DFT (r2SCAN) run on Ti5C3P2 (R-3m, rhombohedral), boron substitutional on carbon (B_C) (site 1 of 2), 1 out of 12 finished: ΔE_sub = 1.04 eV
DFT-PBEsol run on MnFe3 (P4/mmm), (110) surface, 3.9 Å film finished: electronic DOS in a window of about ±0.2 eV centered on the Fermi energy = 1.120 states/eV per atom, spin polarization around the Fermi energy = -59.40 %, largest on-site spin moment = 3.878 μ_B
DFT-PBEsol run on SrAg4Ge2 (Cmmm), (100) surface, 8.8 Å film finished: WF = 3.89 eV
MS1 run on MoCo2 (P63/mmc), (10-10) surface, 8.0 Å film (remark: doubtful) finished: WF = 4.50 eV